DFT results

Crystal & Space group & Functional & Remark & top zone-centre optical mode [1/cm] \\
\hline
ordered PbS$_{0.2}$Se$_{0.8}$ & Immm, No. 71 & SevenNet-l3i5 (machine-learned potential) & without LO-TO splitting & 174 \\
Pd1 Si2 Ti1 & Pmc2$_1$, No. 26 & MACE-MPA-0 (machine-learned potential) & without LO-TO splitting & 344 \\
Hf1 N1 Ti1 & Pmn2$_1$, No. 31 & PET-OMAD-S (machine-learned potential) & without LO-TO splitting & 565 \\
Co1 Fe1 Pd2 & Pmmm, No. 47 & EAM (force field) & without LO-TO splitting & 252 \\
Ba1 Pb1 S2 & R-3m, No. 166 & DFT-PBEsol & without LO-TO splitting & 232 \\
MoRu2Al & Fm-3m & DFT-PBEsol & without LO-TO splitting & 320 \\
ordered Ga$_{0.6}$Al$_{0.4}$As$_{0.6}$Sb$_{0.4}$ & R3m, No. 160 & PET-OMat-S (machine-learned potential) & without LO-TO splitting & 351 \\
AgCuBr2 & P3m1 & PET-OMat-S (machine-learned potential) & without LO-TO splitting & 156 \\
ordered PtSe$_{0.25}$S$_{1.75}$ & P3m1, No. 156 & PET-OMat-S+D3(BJ) (machine-learned potential) & without LO-TO splitting & 347 \\
ordered In$_{0.5}$Ga$_{0.5}$Se$_{0.5}$Te$_{0.5}$ & C2, No. 5 & DFT-PBE & without LO-TO splitting & 229 \\
H4 Li2 Pd1 & I4/mmm, No. 139 & DFT-PBE & without LO-TO splitting & 1871 \\
Fe2 Mn1 & P-3m1, No. 164 & MACE-MPA-0 (machine-learned potential) & without LO-TO splitting & 213 \\